Calculated properties

Co-Ag-Pd compound Co<sub>4</sub>AgPd in P4/mmm / r2SCAN / electronic DOS in a window of about ±0.2 eV centered on the Fermi energy: 0.746 states/eV per atom / spin polarisation in the vicinity of the Fermi level: -64.80 % / largest on-site spin moment: 1.961 Bohr magnetons